First-principles data

Compound & Space group & System & Functional & Remark & Shortest In-As bond (at the As core) [Å] & Longest In-As bond (at the As core) [Å] & Shortest As-As bond (at the As core) [Å] & Longest As-As bond (at the As core) [Å] \\
\hline
cubic InAs & F$\bar{4}$3m, #216 & intrinsic Frank partial, partial with b = 1/3⟨111⟩ bounding a (111) stacking fault, ξ ∥ ⟨110⟩, lowest-energy core of those found, dipole supercell with cores 16 Å apart & r²SCAN & not checked against measurements; the cell has little or no gap, so it may not be converged & 2.58 & 3.01 & 2.50 & 2.52 \\